{"formula": "a free-standing (111) film of 8 cation layers cut from polar orthorhombic (Pca21) Hf0.5Zr0.5O2", "case": "polar axis c, Hf and Zr in alternate planes, with 4 H2O taken up on each face and 1 × (H⁺ taken off on the positive face and H⁺ added on the negative face) per 45 Å² cell", "xc": "r2SCAN+rVV10", "remark": "not checked against measurements", "interlayer relaxation between cation layers 1 and 2 relative to the bulk (numbered from the positive polar surface) [%]": -0.6, "interlayer relaxation between cation layers 2 and 3 relative to the bulk (numbered from the positive polar surface) [%]": -0.3, "interlayer relaxation between cation layers 3 and 4 relative to the bulk (numbered from the positive polar surface) [%]": -0.1, "interlayer relaxation between cation layers 4 and 5 relative to the bulk (numbered from the positive polar surface) [%]": 0.0, "interlayer relaxation between cation layers 5 and 6 relative to the bulk (numbered from the positive polar surface) [%]": 0.1, "interlayer relaxation between cation layers 6 and 7 relative to the bulk (numbered from the positive polar surface) [%]": 0.0}
{"formula": "unsupported 8-cation-layer ZrO2 (001) slab cleaved from the monoclinic P21/c phase", "case": "2 H2O adsorbed on each surface per 27 Å² cell", "xc": "r2SCAN+rVV10", "remark": "not checked against measurements", "bulk-referenced out-of-plane strain between cation planes 1 and 2 (labeled from the surface, two-face average) [%]": 1.0, "bulk-referenced out-of-plane strain between cation planes 2 and 3 (labeled from the surface, two-face average) [%]": 0.0, "bulk-referenced out-of-plane strain between cation planes 3 and 4 (labeled from the surface, two-face average) [%]": 0.1, "bulk-referenced out-of-plane strain between cation planes 4 and 5 (labeled from the surface, two-face average) [%]": -0.1}
{"formula": "freestanding HfO2 membrane with (100) faces and 8 cation layers, derived from the tetragonal P42/nmc polymorph", "case": "reference cell for hkl: 3.6 × 3.6 × 5.2 Å, O → NH substitutions per face: 1 per 37 Å²", "xc": "r2SCAN+rVV10", "remark": "not checked against measurements; the film left that phase as it relaxed, and what it became depends on the search", "bulk-referenced out-of-plane strain between cation planes 1 and 2 (labeled from the surface, two-face average) [%]": -32.6, "bulk-referenced out-of-plane strain between cation planes 2 and 3 (labeled from the surface, two-face average) [%]": 37.0, "bulk-referenced out-of-plane strain between cation planes 3 and 4 (labeled from the surface, two-face average) [%]": -26.0, "bulk-referenced out-of-plane strain between cation planes 4 and 5 (labeled from the surface, two-face average) [%]": 31.8}